First-principles data

Pb2ZrTiO6 in R3m, #160, Rh atom occupying a Pb lattice site (Rh(Pb)), at the 3a Wyckoff position with 9 O nearest neighbours, average distance 2.77 Å | HSE06 | zero-phonon line (ZPL) for electron capture at q = 0 2.05 eV | lattice relaxation energy for electron capture by the 0 charge state 0.68 eV | mean phonon energy Eph for capture of an electron by the 0 charge state 48 meV | classical activation energy for non-radiative electron capture by a centre of charge 0 0.70 eV | PL peak position for radiative electron capture by the 0 charge state 1.37 eV | photoluminescence linewidth at 300 K for recombination of a conduction-band electron with the defect in charge state 0 0.50 eV
ordered Hf0.5Zr0.5O2 in Cmmm, #65, Pd atom occupying a Hf lattice site (Pd(Hf)) | HSE06 (remark: a charge may not be stable) | zero-phonon line (ZPL) for electron capture at q = -1 2.88 eV | lattice relaxation energy for electron capture by the -1 charge state 1.31 eV | mean phonon energy Eph for capture of an electron by the -1 charge state 74 meV | Huang–Rhys factor S (lower bound, electron capture, q = -1) 17.6 | classical activation energy for non-radiative electron capture by a centre of charge -1 0.47 eV | PL peak position for radiative electron capture by the -1 charge state 1.57 eV
ordered Ga0.125Al0.875N in Cm, #8, Gd atom occupying a Ga lattice site (Gd(Ga)), ordered alloy | DD-RSH-CAM | zero-phonon line (ZPL) for electron capture at q = +1 5.12 eV | lattice relaxation energy for electron capture by the +1 charge state 0.83 eV | mean phonon energy Eph for capture of an electron by the +1 charge state 71 meV | Huang–Rhys factor S (lower bound, electron capture, q = +1) 11.6 | classical activation energy for non-radiative electron capture by a centre of charge +1 5.60 eV | PL peak position for radiative electron capture by the +1 charge state 4.30 eV
ordered Ga0.25Al0.75P in P-43m, #215, Bi atom occupying a Ga lattice site (Bi(Ga)), ordered alloy | HSE06 | ZPL position for hole capture by a center of charge 0 1.19 eV | relaxation energy for hole capture in charge state 0 0.15 eV | ⟨ħω⟩ (h⁺ capture, initial q = 0) 43 meV | Huang–Rhys factor (lower bound) for hole capture in the 0 charge state 3.5 | classical NMP hole-capture barrier (initial charge state 0) 1.79 eV | peak emission energy Eem for hole capture at charge 0 (if radiative) 1.04 eV